Simulation summary

Q: What does r2SCAN+rVV10 give for C₁₅H₁₈O₂ (space group P1̄)?
A: The energy spacing of the two uppermost valence bands is 0.00 eV.

Q: What does r2SCAN+rVV10 give for ordered InI₀.₇₅Cl₀.₂₅ (space group Cmmm)?
A: The energy spacing of the two uppermost valence bands is 0.16 eV.

Q: What does r2SCAN+rVV10 give for BaSnS₂ (space group Pmc2₁)?
A: The energy spacing of the two uppermost valence bands is 0.10 eV.

Q: What does r2SCAN+rVV10 give for C₁₅H₂₂O₂ (space group P2₁)?
A: The energy spacing of the two uppermost valence bands is 0.00 eV.

Task: estimate the r2SCAN meta-GGA result for Rb₂WF₈ (space group Imm2).
Answer: energy spacing of the two uppermost valence bands 0.06 eV

Q: What does r2SCAN+rVV10 give for C₁₅H₁₄FNO₄ (space group Pc)?
A: The energy spacing of the two uppermost valence bands is 0.00 eV.

Task: estimate the r2SCAN meta-GGA result for Ra₂Ca(BO₃)₂ (space group C2/m).
Answer: energy spacing of the two uppermost valence bands 0.02 eV

Task: estimate the r2SCAN+rVV10 result for Tl₄Dy₃YS₈ (space group R3̄m).
Answer: energy spacing of the two uppermost valence bands 0.82 eV

Q: What does r2SCAN meta-GGA give for CaBiO₃ (space group C2/m)?
A: The energy spacing of the two uppermost valence bands is 1.44 eV.

Q: What does r2SCAN+rVV10 give for C₈H₈ClN₃O₅Ru (space group P1̄)?
A: The energy spacing of the two uppermost valence bands is 0.16 eV.

Q: What does r2SCAN+rVV10 give for Sr₃SnSe₄ (space group Pmm2)?
A: The energy spacing of the two uppermost valence bands is 1.79 eV.

Q: What does r2SCAN+rVV10 give for NaZn(OH)3·3H2O (space group P-1)?
A: The energy spacing of the two uppermost valence bands is 0.03 eV.

Task: estimate the r2SCAN+rVV10 result for Cs3PbGe2Br9 (space group P-3m1).
Answer: energy spacing of the two uppermost valence bands 2.10 eV

Task: estimate the r2SCAN+rVV10 result for Ba₂OSe (space group Pmn2₁).
Answer: energy spacing of the two uppermost valence bands 0.00 eV

Task: estimate the r2SCAN meta-GGA result for SrAc₂H₈ (space group Immm).
Answer: energy spacing of the two uppermost valence bands 0.93 eV

Q: What does r2SCAN meta-GGA give for zinc chromate (ZnCrO₄) (space group C2/m)?
A: The energy spacing of the two uppermost valence bands is 0.00 eV.

Q: What does r2SCAN+rVV10 give for C12H18IN (space group P21)?
A: The energy spacing of the two uppermost valence bands is 0.00 eV.

Task: estimate the r2SCAN meta-GGA result for Li4RaP2 (space group R-3m).
Answer: energy spacing of the two uppermost valence bands 0.00 eV

Task: estimate the r2SCAN+rVV10 result for Tl₂PbNb₂O₇ (space group C2/m).
Answer: energy spacing of the two uppermost valence bands 0.25 eV

Task: estimate the r2SCAN meta-GGA result for NaTlRaO₃ (space group C2/c).
Answer: energy spacing of the two uppermost valence bands 0.17 eV

Task: estimate the r2SCAN meta-GGA result for barium titanate (BaTiO₃) (space group C2/c).
Answer: energy spacing of the two uppermost valence bands 0.01 eV

Task: estimate the r2SCAN meta-GGA result for ZnSnTeO₆ (space group P321).
Answer: energy spacing of the two uppermost valence bands 0.00 eV

Q: What does r2SCAN meta-GGA give for Cs₃Y₂(NH₂)₉ (space group R3̄c)?
A: The energy spacing of the two uppermost valence bands is 0.01 eV.

Q: What does r2SCAN meta-GGA give for BaPbZn2F8 (space group I-4)?
A: The energy spacing of the two uppermost valence bands is 0.76 eV.